First-principles data

formula  system  method  remark  ΔEB(O 1s, initial state) with respect to the pristine-film O average [eV]  defect-induced initial-state shift in the O 1s binding energy of the same atom [eV]
low-density amorphous InGaZnO4 (5.53 g/cm³)  O atom (bonded to 1 In and 2 Ga; 3.28 Å from the defect) at interstitial H (charge +1; as a hydroxyl; nearest metals Ga at 2.4 Å, Ga at 2.5 Å, In at 2.7 Å, Ga at 2.8 Å and In at 3.5 Å)  DFT-r2SCAN  not checked against measurements; a learned potential made the glass; without the cell's charged background, about 0.2 eV higher per unit of positive charge; with the core hole its sign may differ  0.15  0.06